DFT results

| Compound | Space group | Case | Method | Cell length a [Å] | c-axis length [Å] | ρ [g/cm3] | avg. NN distance r_NN [Å] | Minimum first-shell coordination distance d_min of Ba [Å] | d_max from Ba to its first coordination shell [Å] |
|---|---|---|---|---|---|---|---|---|---|
| BaCuRuAs2 | I-4m2, tetragonal | +1% strain applied along the [001] axis | DFT (PBE) | 4.114 | 12.80 | 6.927 | 2.653 | 3.455 | 4.534 |